Simulation summary

YHfSb, (100)-oriented film, about 8 Å thick (on the ordered crystal's own axes), with Lu for the outermost Y / HSE06 / work function: 3.90 eV